{"formula": "LiCuBeSnS4", "sg": "I-4", "xc": "HSE", "ΔHf [eV/atom]": -0.84}
{"formula": "Ti5Al3N3", "sg": "P3m1", "xc": "r2SCAN+rVV10", "ΔHf [eV/atom]": -1.31}
{"formula": "GeO₂", "sg": "I4₁/amd", "xc": "r²SCAN", "ΔHf [eV/atom]": -1.74, "observed": "GeO2 (phase not stated): formation enthalpy = -551 kJ/mol (298 K)"}
{"formula": "Li₂PrAlO₄", "sg": "I4̄2m", "xc": "LDA", "ΔHf [eV/atom]": -3.02}
{"formula": "CsScTa₂S₆", "sg": "P6₃/mcm", "xc": "r²SCAN", "ΔHf [eV/atom]": -1.51}
{"formula": "Zn3ScN3", "sg": "P63/mmc", "xc": "r²SCAN", "ΔHf [eV/atom]": -0.65}
{"formula": "Hf18Ti19Si17", "sg": "R3m", "xc": "r²SCAN", "ΔHf [eV/atom]": -0.73}
{"formula": "GdH9C6O9", "sg": "P21", "xc": "r²SCAN", "ΔHf [eV/atom]": -1.10}
{"formula": "NaZr₈TaC₈Sb₂", "sg": "P3m1", "xc": "r²SCAN", "ΔHf [eV/atom]": -0.89}
{"formula": "Ni₄V₉O₂₇", "sg": "P1̄", "xc": "r2SCAN+U", "ΔHf [eV/atom]": -2.06}
{"formula": "Be₈Hf₉N₁₈", "sg": "Cm", "xc": "r²SCAN", "ΔHf [eV/atom]": -1.34}
{"formula": "IrPd₁₂Pt₁₂Cu₇", "sg": "P4/mmm", "xc": "r²SCAN", "ΔHf [eV/atom]": -0.08}
{"formula": "TaNbCu₂Al₂", "sg": "Amm2", "xc": "r²SCAN", "ΔHf [eV/atom]": -0.31}
{"formula": "YIrO₃", "sg": "Pnma", "xc": "HSE", "ΔHf [eV/atom]": -2.19}
{"formula": "SrCaSiO4", "sg": "Pnma", "xc": "r²SCAN", "ΔHf [eV/atom]": -3.31}
{"formula": "TlGeCl₃", "sg": "P2₁2₁2₁", "xc": "r2SCAN+rVV10", "ΔHf [eV/atom]": -1.09}
{"formula": "Ag₂HgSnSe₂S₂", "sg": "C2", "xc": "r2SCAN+rVV10", "ΔHf [eV/atom]": -0.28}
{"formula": "Sc2Hf3B2C4", "sg": "P63/mmc", "xc": "r²SCAN", "ΔHf [eV/atom]": -0.91}
{"formula": "La₂₃GdCu₇AuO₄₈", "sg": "Cm", "xc": "r2SCAN+U", "ΔHf [eV/atom]": -3.02}
{"formula": "La₄N₂S₃", "sg": "Pnnm", "xc": "r²SCAN", "ΔHf [eV/atom]": -2.21}
{"formula": "Sr2CoGeO6", "sg": "I4/mmm", "xc": "r2SCAN+U", "ΔHf [eV/atom]": -2.18}
{"formula": "tetragonal Fe₃B", "sg": "I4̄", "xc": "r²SCAN", "ΔHf [eV/atom]": -0.15}
{"formula": "Ca₂Ni₅O₁₂", "sg": "P1̄", "xc": "r2SCAN+U+rVV10", "ΔHf [eV/atom]": -1.29}
{"formula": "Zr5Ru4Si", "sg": "P4/mmm", "xc": "r²SCAN", "ΔHf [eV/atom]": -0.61}